Calculations on a parallel-oriented BN bilayer during a lateral shift of its top layer from Ab Bc to Ab Ca stacking (ε_biaxial = -4%, registry given bottom first, anions in caps) with optB86b-vdW (remark: not checked against measurements; this method probably binds layers somewhat too strongly) yield an interlayer binding energy of 25.15 meV Å⁻², a barrier to relative in-plane translation of the layers of 3.69 meV per unit cell and an areal sliding energy barrier of 0.734 meV Å⁻².
Calculations on an O atom (neighbours Ga at 1.89 Å (which has 4 O), Ga at 1.91 Å (4 O), Ga at 1.91 Å (4 O)) in amorphous oxide of Ga and Zn in the atomic ratio 5:1 (non-defective cell, melt-quench realization 4, spectrum broadened by 1 eV, photon energies calibrated using the experimental ZnO peak) with r2SCAN with half a core hole (remark: such values missed their lab check; a learned potential made the glass) yield an O K-edge absorption threshold (taken at a cross-section of 0.25 Mb) of 533.47 eV, a centre of gravity of the oxygen K-edge X-ray absorption spectrum over 528–548 eV of 539.05 eV, an O K-edge XANES peak energy (peak 1 of 3) of 535.0 eV, an O K-edge photoabsorption peak location (no. 2 of 3) of 537.9 eV and a position of the 3rd of 3 oxygen K-edge X-ray absorption peaks of 545.4 eV.